Task: estimate the RPBE//r2SCAN+rVV10 result for the reaction Al* + 3 F* + CH3SH(g) → Al vacancy + AlF2(SCH3)(g) + HF(g) at a top Al atom (originally bonded to 3 O and 3 F) on fluorinated α-Al₂O₃(0001), θ(F) = 15.3 nm⁻² (surface area of 1.37 nm² per cell) (remark: r2SCAN+rVV10 missed its lab check on which materials etch).
Answer: overall reaction energy per removed atom 3.12 eV